{"compound": "Mg3Sc2Si3O12", "space_group": "Ia-3d", "method": "hybrid DFT (HSE06)", "calculated band-gap energy [eV]": 6.48}
{"compound": "(100) Mo6Co5Si7 surface", "space_group": "C2/m, #12", "system": "without spin polarization", "method": "DFT (r2SCAN)", "surface energy per unit area [J/m^2]": 2.65}